Computed values

With r2SCAN+rVV10 with HSE06 band edges, we obtain for cubic Na2Se (111)/rhombohedral Ga2O3 (0001) a band offset VBM(Na2Se) − VBM(Ga2O3) of 0.487 eV and a band offset CBM(Na2Se) − CBM(Ga2O3) of -1.20 eV.

Calculations on 4H SiC (10-10)/orthorhombic ZnSiN2 (100), lattice match 2 with r2SCAN+rVV10 with HSE06 band edges yield a band offset VBM(SiC) − VBM(ZnSiN2) of 0.0916 eV and a band offset CBM(SiC) − CBM(ZnSiN2) of -1.65 eV.

With r2SCAN+rVV10 with HSE06 band edges, we obtain for sillenite-type Bi12SiO20 (110)/cubic ZnSe (110) a band offset VBM(Bi12SiO20) − VBM(ZnSe) of -0.833 eV and a band offset CBM(Bi12SiO20) − CBM(ZnSe) of 0.195 eV.

With r2SCAN+rVV10 with HSE06 band edges, we obtain for tetragonal RbAgO (100)/cubic GaAs (110) a band offset VBM(RbAgO) − VBM(GaAs) of -1.39 eV and a band offset CBM(RbAgO) − CBM(GaAs) of 0.190 eV.

Calculations on tetragonal SnO2 (110)/tetragonal InGaP2 (100) [zincblende (110)], lattice match 3 with r2SCAN+rVV10 with HSE06 band edges yield a band offset VBM(SnO2) − VBM(InGaP2) of -2.36 eV and a band offset CBM(SnO2) − CBM(InGaP2) of -1.28 eV.

With r2SCAN+rVV10 with HSE06 band edges, we obtain for Fm-3m ZrO2(111) on R3m MoS2(0001) a band offset VBM(ZrO2) − VBM(MoS2) of -1.99 eV and a band offset CBM(ZrO2) − CBM(MoS2) of 1.59 eV.

With r2SCAN+rVV10 with HSE06 band edges, we obtain for tetragonal Sr4P2O (001)/B1 MgO (100) a band offset VBM(Sr4P2O) − VBM(MgO) of 2.77 eV and a band offset CBM(Sr4P2O) − CBM(MgO) of -2.02 eV.

With r2SCAN+rVV10 with HSE06 band edges, we obtain for rhombohedral B6P (10-11)/cubic BaSnO3 (110) a band offset VBM(B6P) − VBM(BaSnO3) of 2.29 eV and a band offset CBM(B6P) − CBM(BaSnO3) of 2.91 eV.

With r2SCAN+rVV10 with HSE06 band edges, we obtain for tetragonal HgCdTe2 (001) [zincblende (100)]/hexagonal LiO (10-12) a band offset VBM(HgCdTe2) − VBM(LiO) of 1.60 eV and a band offset CBM(HgCdTe2) − CBM(LiO) of -2.33 eV.

With r2SCAN+rVV10 with HSE06 band edges, we obtain for orthorhombic CrSBr (001)/tetragonal SnO2 (110) a band offset VBM(CrSBr) − VBM(SnO2) of 2.24 eV and a band offset CBM(CrSBr) − CBM(SnO2) of 1.12 eV.

Calculations on cubic CaTe (100)/cubic ScPtSb (100) with r2SCAN+rVV10 with HSE06 band edges yield a band offset VBM(CaTe) − VBM(ScPtSb) of -1.77 eV and a band offset CBM(CaTe) − CBM(ScPtSb) of -0.526 eV.

Calculations on tetragonal LaCuOSe (101)/orthorhombic CdP2 (100) with r2SCAN+rVV10 with HSE06 band edges yield a band offset VBM(LaCuOSe) − VBM(CdP2) of 0.503 eV and a band offset CBM(LaCuOSe) − CBM(CdP2) of 1.01 eV.

Calculations on Fm-3m RbF(100) on F-43m ScNiSb(100) with r2SCAN+rVV10 with HSE06 band edges yield a band offset VBM(RbF) − VBM(ScNiSb) of -5.81 eV and a band offset CBM(RbF) − CBM(ScNiSb) of 1.57 eV.

Calculations on I-42d AgInS2(101) on Fm-3m PbTe(110), fit 2 with r2SCAN+rVV10 with HSE06 band edges yield a band offset VBM(AgInS2) − VBM(PbTe) of -0.462 eV and a band offset CBM(AgInS2) − CBM(PbTe) of 0.606 eV.

Calculations on trigonal Tm2O2S (0001)/α-SrTa2O6 (101) with r2SCAN+rVV10 with HSE06 band edges (remark: 4f levels left out) yield a band offset VBM(Tm2O2S) − VBM(SrTa2O6) of 1.24 eV and a band offset CBM(Tm2O2S) − CBM(SrTa2O6) of 0.566 eV.

With r2SCAN+rVV10 with HSE06 band edges, we obtain for ilmenite-type CaSnO3 (10-14)/cubic SrTiO3 (110) a band offset VBM(CaSnO3) − VBM(SrTiO3) of -0.488 eV and a band offset CBM(CaSnO3) − CBM(SrTiO3) of 0.980 eV.

Calculations on orthorhombic Bi2S3 (100)/stannite-type Cu2CdSnTe4 (101) with r2SCAN+rVV10 with HSE06 band edges yield a band offset VBM(Bi2S3) − VBM(Cu2CdSnTe4) of -1.71 eV and a band offset CBM(Bi2S3) − CBM(Cu2CdSnTe4) of -0.601 eV.

With r2SCAN+rVV10 with HSE06 band edges, we obtain for cubic CuCl (110)/hexagonal BN (0001) a band offset VBM(CuCl) − VBM(BN) of 1.45 eV and a band offset CBM(CuCl) − CBM(BN) of -1.71 eV.

Calculations on hexagonal GdInO3 (10-10)/cubic LaP (100) with r2SCAN+rVV10 with HSE06 band edges (remark: 4f levels left out) yield a band offset VBM(GdInO3) − VBM(LaP) of -3.04 eV and a band offset CBM(GdInO3) − CBM(LaP) of 0.431 eV.

Calculations on hexagonal ZnO (11-20)/cubic AlAs (110) with r2SCAN+rVV10 with HSE06 band edges yield a band offset VBM(ZnO) − VBM(AlAs) of -1.81 eV and a band offset CBM(ZnO) − CBM(AlAs) of -1.27 eV.

With r2SCAN+rVV10 with HSE06 band edges, we obtain for cubic ErNiSb (100)/chalcopyrite-type CuPN2 (101) (remark: 4f levels left out) a band offset VBM(ErNiSb) − VBM(CuPN2) of 1.16 eV and a band offset CBM(ErNiSb) − CBM(CuPN2) of -1.74 eV.

With r2SCAN+rVV10 with HSE06 band edges, we obtain for monoclinic Ba3As14 (011)/hexagonal WSe2 (0001) a band offset VBM(Ba3As14) − VBM(WSe2) of -0.306 eV and a band offset CBM(Ba3As14) − CBM(WSe2) of 0.0367 eV.

Calculations on β-Mg2Si (111)/rhombohedral Sb2Te3 (0001) with r2SCAN+rVV10 with HSE06 band edges yield a band offset VBM(Mg2Si) − VBM(Sb2Te3) of 0.556 eV and a band offset CBM(Mg2Si) − CBM(Sb2Te3) of 0.882 eV.

Calculations on Fm-3m Ar(100) on Fd-3m Si(110), fit 3 with r2SCAN+rVV10 with HSE06 band edges yield a band offset VBM(Ar) − VBM(Si) of -5.52 eV and a band offset CBM(Ar) − CBM(Si) of 3.78 eV.